An O atom (bonded to 1 In and 3 Zn; 3.49 Å from the defect) at an O vacancy holding one H (charge +1; as H on metal; the missing O was bonded to 2 In, 1 Ga and 1 Zn; nearest metals In at 2.0 Å, Zn at 2.2 Å, In at 2.8 Å, Ga at 3.3 Å and Ga at 3.5 Å) in a-InGaZnO4 (cooling rate 270 K/ps) was studied in LAK on r2SCAN geometries (remark: such values missed their lab check; a learned potential made the glass; includes a lasting rearrangement of the glass; the sign means little, as η is near 1), where its ¹⁷O NMR quadrupolar coupling parameter C_Q equals -2.32 MHz.

An O atom (bonded to 1 Ga and 2 Zn; 3.11 Å from the defect) at an O vacancy holding one H (charge -1; as H on metal; the missing O was bonded to 2 Ga and 2 Zn; nearest metals Ga at 1.3 Å, Zn at 1.8 Å, Zn at 2.1 Å, Zn at 3.2 Å and Zn at 3.4 Å) in amorphous Ga-Zn oxide (Ga:Zn = 1:1) was studied in LAK on r2SCAN geometries (remark: such values missed their lab check; a learned potential made the glass; metals trap two of the electrons, and in HSE06 such forms are almost never as stable as charge +1), where its ¹⁷O NMR quadrupolar coupling parameter C_Q equals 4.41 MHz.

Within LAK on r2SCAN geometries, an O atom (bonded to 4 In; 3.19 Å from the defect) at an O vacancy holding one H (charge -1; as H on metal; the missing O was bonded to 3 In; nearest metals In at 1.9 Å, In at 2.0 Å, In at 2.4 Å, In at 2.7 Å and Zn at 4.0 Å) in amorphous In-Zn mixed oxide with a molar In-to-Zn ratio of 5:1 (remark: such values missed their lab check; a learned potential made the glass; the structure isn't a minimum in HSE06; it may ionize in a larger cell; metals trap two of the electrons, and in HSE06 such forms are almost never as stable as charge +1; the sign means little, as η is near 1) is found to have a ¹⁷O NMR quadrupolar coupling parameter C_Q of -2.07 MHz.

An O atom (bonded to 1 In and 2 Ga; 2.99 Å from the defect) at interstitial H (charge -1; as H on metal; nearest metals Zn at 1.8 Å, In at 1.9 Å, Ga at 2.7 Å, In at 3.2 Å and Ga at 3.2 Å) in a-InGaZnO (In:Ga:Zn = 1:3:2) was studied in r²SCAN (remark: such values missed their lab check; a learned potential made the glass; usually not the lowest form at this charge), where its ¹⁷O NMR quadrupolar coupling parameter C_Q equals 5.48 MHz and its ηQ equals 0.09.

Within HSE06 on r2SCAN geometries, an O atom (bonded to 4 In; 2.80 Å from the defect) at an O vacancy holding two H (charge +2; as one H on metal and a hydroxyl; the missing O was bonded to 4 In; nearest metals In at 2.1 Å, In at 2.2 Å, In at 2.3 Å, In at 2.7 Å and In at 3.6 Å) in a-InGaZnO (In:Ga:Zn = 4:1:1) (remark: such values missed their lab check; a learned potential made the glass; includes a lasting rearrangement of the glass; the sign means little, as η is near 1) is found to have a ¹⁷O NMR quadrupolar coupling parameter C_Q of 4.10 MHz.

An O atom (bonded to 4 In; 3.58 Å from the defect) at interstitial H (charge -1; as a hydroxyl; nearest metals Zn at 2.3 Å, Zn at 2.5 Å, In at 2.6 Å, In at 2.6 Å and In at 2.9 Å) in a-InGaZnO (In:Ga:Zn = 3:1:2) was studied in LAK on r2SCAN geometries (remark: such values missed their lab check; a learned potential made the glass; it may ionize in a larger cell; metals trap two of the electrons, and in HSE06 such forms are almost never as stable as charge +1), where its ¹⁷O NMR quadrupolar coupling parameter C_Q equals 2.73 MHz.

An O atom (bonded to 2 In and 3 Zn; to 2 In and 2 Zn without the defect; 3.07 Å from the defect) at an O vacancy holding two H (charge 0; as two H on metals; the missing O was bonded to 1 In and 2 Zn; nearest metals Zn at 2.2 Å, In at 2.2 Å, Zn at 2.4 Å, In at 2.9 Å and Zn at 3.2 Å) in a-InGaZnO (In:Ga:Zn = 2:1:3) was studied in r²SCAN (remark: such values missed their lab check; a learned potential made the glass; the sign means little, as η is near 1), where its ¹⁷O NMR quadrupolar coupling parameter C_Q equals -2.01 MHz and its ηQ equals 0.91.

Within HSE06 on r2SCAN geometries, an O atom (bonded to 3 In and 1 Ga; 3.43 Å from the defect) at interstitial H (charge -1; as a hydroxyl; nearest metals Ga at 2.4 Å, In at 2.5 Å, Ga at 2.6 Å, In at 2.6 Å and In at 2.7 Å) in amorphous In-Ga mixed oxide with a molar In-to-Ga ratio of 2:1 (remark: such values missed their lab check; a learned potential made the glass; metals trap two of the electrons, and in HSE06 such forms are almost never as stable as charge +1; the sign means little, as η is near 1) is found to have a ¹⁷O NMR quadrupolar coupling parameter C_Q of 1.83 MHz.